ωB97M-V/SMD//B3LYP-D4 predicts that the aqueous SiH3-GeH3 + F⁻ reaction (Si–Ge cleavage, SiGe cluster model) (3 additional explicit H₂O, etchant at 1 mol L⁻¹, associative reaction path) (remark: this method missed its lab check) has an electronic energy of the reactant complex relative to the separated reactants of -19.0 kJ/mol, an electronic energy of the first transition state relative to the separated reactants (Si-F forms) of -6.1 kJ/mol, an electronic energy of the first intermediate relative to the separated reactants (adduct) of -14.1 kJ/mol, an electronic energy of the second intermediate relative to the separated reactants (with the bond broken and a new group on the center) of 6.8 kJ/mol, an electronic energy of the third intermediate relative to the separated reactants (with the bond broken and a new group on the center) of -5.8 kJ/mol and an electronic energy of the fourth transition state relative to the separated reactants (H transfer) of 21.7 kJ/mol. ωB97M-V/SMD//B3LYP-D4 gives the aqueous cleavage of the Si-O bond of Si(CH=CH2)(OH)2-OSiH3 (a cluster model of a low-k film or a silane's monolayer) by HF with H3O⁺ (3 further explicit waters, etchant at 1 mol/L, its parts already together, associative path) (remark: this method missed its lab check) an electronic energy of the reactant complex relative to the separated reactants of -42.4 kJ/mol, an electronic energy of the first transition state relative to the separated reactants (Si-F forms and H transfer) of -15.8 kJ/mol, an electronic energy of the first intermediate relative to the separated reactants (adduct) of -21.0 kJ/mol, an electronic energy of the second transition state relative to the separated reactants (H transfer) of -18.3 kJ/mol, an electronic energy of the second intermediate relative to the separated reactants (adduct) of -42.5 kJ/mol and an electronic energy of the third transition state relative to the separated reactants (Si-O breaks) of -37.1 kJ/mol. ωB97M-V/SMD//B3LYP-D4 predicts that rupture of the silicon–carbon bond of the low-k organosilicate model compound Si(OH)2F-CH3 by the F⁻ anion in an aqueous medium (3 additional explicit H₂O, etchant at 1 mol L⁻¹, associative reaction path) (remark: this method missed its lab check) has an electronic energy of the reactant complex relative to the separated reactants of -59.6 kJ/mol, an electronic energy of the first transition state relative to the separated reactants (Si-F forms) of -40.3 kJ/mol, an electronic energy of the intermediate relative to the separated reactants (adduct) of -56.6 kJ/mol, an electronic energy of the second transition state relative to the separated reactants (Si-C breaks and 2 H transfers) of 105.0 kJ/mol and an electronic energy of the product complex relative to the separated reactants of -155.8 kJ/mol. ωB97M-V/SMD//B3LYP-D4 gives the aqueous oxidation of the Si-H bond of Si(BH3⁻)(SiH3)(OH)-H (a cluster model of silicon with boron) by peracetic acid (one-step oxidation pathway at c_etchant = 1 M, model with 3 additional explicit H₂O) (remark: this method missed its lab check) an electronic energy of the reactant complex relative to the separated reactants of -42.1 kJ/mol, an electronic energy of the transition state relative to the separated reactants (Si-O forms, H-O forms, Si-H breaks and O-O breaks) of 48.4 kJ/mol and an electronic energy of the product complex relative to the separated reactants of -488.0 kJ/mol. ωB97M-V/SMD//B3LYP-D4 predicts that the aqueous cleavage of the Si-N bond of SiF-NH at a corner of the cage Si4(NH)6, whose other corners bear H (a cluster model of silicon nitride) by water (extra explicit H2O: 3, medium: pure water, mechanism: associative) (remark: this method missed its lab check) has an electronic energy of the reactant complex relative to the separated reactants of -35.1 kJ/mol, an electronic energy of the first transition state relative to the separated reactants (Si-O forms and 3 H transfers) of 28.6 kJ/mol, an electronic energy of the first intermediate relative to the separated reactants (adduct) of -87.5 kJ/mol, an electronic energy of the second intermediate relative to the separated reactants (adduct) of -87.6 kJ/mol, an electronic energy of the second transition state relative to the separated reactants (Si-N breaks) of -83.7 kJ/mol and an electronic energy of the product complex relative to the separated reactants of -148.0 kJ/mol. ωB97M-V/SMD//B3LYP-D4 predicts that the aqueous Si(OH)3-NHSi(CH3)3 + F⁻ reaction (Si–N cleavage, SiCN cluster model) (3 additional explicit H₂O, etchant at 1 mol L⁻¹, associative reaction path) (remark: this method missed its lab check) has an electronic energy of the reactant complex relative to the separated reactants of -67.5 kJ/mol, an electronic energy of the first transition state relative to the separated reactants (Si-F forms) of -36.8 kJ/mol, an electronic energy of the first intermediate relative to the separated reactants (adduct) of -46.9 kJ/mol, an electronic energy of the second transition state relative to the separated reactants (H transfer) of -11.9 kJ/mol, an electronic energy of the second intermediate relative to the separated reactants (adduct) of -33.4 kJ/mol and an electronic energy of the third transition state relative to the separated reactants (H transfer) of -25.6 kJ/mol. ωB97M-V/SMD//B3LYP-D4 predicts that the aqueous cleavage of the B-N bond of B(OH)2-NHB(NH2)2 (a cluster model of boron nitride) by water (extra explicit H2O: 3, medium: pure water, mechanism: associative) (remark: this method missed its lab check) has an electronic energy of the reactant complex relative to the separated reactants of -37.7 kJ/mol, an electronic energy of the first transition state relative to the separated reactants (B-O forms) of 5.9 kJ/mol, an electronic energy of the first intermediate relative to the separated reactants (adduct) of 3.5 kJ/mol, an electronic energy of the second transition state relative to the separated reactants (3 H transfers) of 45.7 kJ/mol, an electronic energy of the second intermediate relative to the separated reactants (adduct) of -44.6 kJ/mol and an electronic energy of the third transition state relative to the separated reactants (B-N breaks) of -31.3 kJ/mol. ωB97M-V/SMD//B3LYP-D4 gives Si-H oxidation of Si(OH)F2-H by H2O2(aq) (with 3 extra water molecules treated explicitly, 1 mol L⁻¹ etchant, oxidation via a multistep mechanism) (remark: this method missed its lab check) an electronic energy of the reactant complex relative to the separated reactants of -32.4 kJ/mol, an electronic energy of the first transition state relative to the separated reactants (Si-O forms and H transfer) of -14.5 kJ/mol, an electronic energy of the intermediate relative to the separated reactants (adduct) of -17.3 kJ/mol, an electronic energy of the second transition state relative to the separated reactants (H-O forms, Si-H breaks, O-O breaks and H transfer) of 38.7 kJ/mol and an electronic energy of the product complex relative to the separated reactants of -495.8 kJ/mol.